Computed values

crystal & system & functional & remark & electronic reaction energy ΔE$_{r}$ [eV] & Gibbs free energy of reaction at 200 °C and 1 bar partial pressure of each gas [eV] & Gibbs free energy of reaction at 300 °C and 1 bar partial pressure of each gas [eV] & Gibbs free energy of reaction at 400 °C and 1 bar partial pressure of each gas [eV] \\
\hline
reaction 1/2 [Cu(Me-amd)]2(g) + 1/2 Al(CH3)3(g) → Cu(s) + 1/2 Al(Me-amd)(CH3)2(g) + 1/2 HMe-amd(g) + 1/4 C2H4(g) & HMe-amd: N,N'-dimethylacetamidine, Me-amd: N,N'-dimethylacetamidinate & optB88-vdW//rev-vdW-DF2 & this method missed its lab check, putting depositions too far uphill & -1.06 & -1.26 & -1.30 & -1.35 \\